Calculated properties

Within GGA-PBE, a (110) slab of O₂Ti (film thickness ~13 Å) is found to have a calculated energy band gap of 2.1 eV.